Computed values

PBEsol run on Ni (space group Fm-3m), free-standing 3 nm thick (111) film, 15 atomic layers finished: DOS at EF = 1.70 states/(eV atom)
RPBE on rescaled r²SCAN geometries run on AlSc (space group Pm-3m, cubic), free-standing 0.6 nm diameter [100] nanowire, 5 atoms per unit cell, composition Al3Sc2 (remark: functionals differ widely on its moments) finished: DOS at EF = 1.15 states/(eV atom)
PBEsol on rescaled r²SCAN geometries run on Al2Au (space group Fm-3m, cubic), free-standing 0.64 nm thick (110) film, number of atomic layers N = 3 finished: DOS at EF = 0.416 states/(eV atom)
LDA on PBEsol geometries run on AlNi3 (space group Pm-3m, cubic), randomly placed Ni atoms on Al sites, defect site fraction 12.0/100 overall, 48% on Al sites, spin-polarized with FM initial guess (remark: any ferromagnetism of this host is weak, and may not be real) finished: DOS at EF = 1.5 states/(eV atom)
PBEsol on rescaled r²SCAN geometries run on OsSi (space group Pm-3m, cubic), free-standing 1.91 nm thick (100) film, atomic layers: 13, termination: Si on both faces (remark: functionals differ widely on its moments) finished: DOS at EF = 0.433 states/(eV atom)
r²SCAN on PBEsol geometries run on AlNb3 (space group Pm-3n, cubic), antisite disorder, S_LRO = 0.00, versus 1 for the ordered crystal and 0 for random site occupancy finished: DOS at EF = 0.81 states/(eV atom), E − E_perfect per atom = 0.143 eV/atom
r2SCAN run on CTa (space group Fm-3m, cubic), free-standing 0.76 nm diameter [100] nanowire, 18 atoms per unit cell, composition Ta9C9 finished: DOS at EF = 0.223 states/(eV atom)
r²SCAN on PBEsol geometries run on AlRh (space group Pm-3m, cubic), randomly placed Ti atoms on Al sites, defect-to-lattice-site ratio 2.8:100, corresponding to 6% of the aluminum positions finished: DOS at EF = 0.27 states/(eV atom)
LDA on PBEsol geometries run on W (space group Im-3m, cubic), randomly placed F atoms on W sites, defect-to-lattice-site ratio 12.0:100 (remark: the lattice partly rebuilt itself on relaxing) finished: DOS at EF = 0.54 states/(eV atom)
LDA on PBEsol geometries run on Ta60Ti15N25 in the amorphous state, rapidly cooled from the liquid state (remark: a learned potential made the glass) finished: density of states at the Fermi energy N(EF) = 0.61 states/(eV atom)
r2SCAN run on PdSi (space group Pnma, orthorhombic), free-standing 0.52 nm thick (010) film, number of atomic layers N = 3 finished: DOS at EF = 0.333 states/(eV atom)
LDA on PBEsol geometries run on Al2Cu (space group I4/mcm, tetragonal), randomly placed W atoms on Al sites, defect-to-lattice-site ratio 6.2:100, corresponding to 9% of the aluminum positions finished: DOS at EF = 0.37 states/(eV atom)